PBE0-D3(BJ) predicts that the gas-phase reaction ZnMe(OAc) → ZnMe + OAc has a shortest Zn-O distance to the leaving ligand in the reactant of 2.033 Å, a longest Zn-O distance to the leaving ligand in the reactant of 2.036 Å, a total Wiberg-Mayer bond order to the leaving ligand of 0.34, a Bader charge on the leaving ligand in the reactant of -0.70 e and an electronic dissociation energy to unrelaxed fragments of 445 kJ/mol.